Calculated properties

thermal ALD of Mo on Mo(321) using MoO₂I₂ and H₂, doses: 10 Pa for 2 s then 100 Pa for 10 s, with 5 s purges by a mean-field microkinetic model on r2SCAN+rVV10//rev-vdW-DF2 (worse than guessing on published processes) (remark: this model missed its lab check; every site acts as a step edge in the model; saturation is unsure, as dense layers rebuild the surface; no growth of Mo, with solid MoO2 favoured; that may be false, as this functional puts deposition too far uphill; the outcome rests on a by-product's vapour pressure, which is very unsure) → net Mo GPC at 400 °C 0.064 atoms/nm²
thermal ALD, film: Mo₃Si, starting surface: Mo₃Si(110), Si-terminated, pulse sequence: MoO₂Br₂, SiH₄, H₂, doses: 10 Pa for 2 s then 100 Pa for 10 s then 100 Pa for 10 s, with 5 s purges by a mean-field microkinetic model on RPBE//rev-vdW-DF2 (worse than guessing on published processes) (remark: this model missed its lab check; some by-products' volatility is assumed; saturation is unsure, as dense layers rebuild the surface; self-limited growth, off the film's composition, with solid SiO2 favoured) → net Mo GPC at 300 °C 1.7 atoms/nm², net Si GPC at 300 °C 3.4 atoms/nm²